DFT results

Within AM05, Mn$_{3}$CuAu$_{2}$Sn$_{2}$ (#38) (remark: doubtful: it includes the strain energy of another functional's geometry) is found to have a mixing energy relative to Mn$_{3}$Cu$_{3}$Sn$_{2}$ and Mn$_{3}$Au$_{3}$Sn$_{2}$ in the Amm2 structure of -1.393 meV/atom.